Simulation summary

Ta2SnO6 (C2/m), (110) surface, 3.5 Å film
functional: HSE06 hybrid DFT
mean nearest-neighbour distance: 1.910 Å
height difference between the highest and lowest nuclei in the film: 2.450 Å
shortest nearest-neighbor distance: 1.821 Å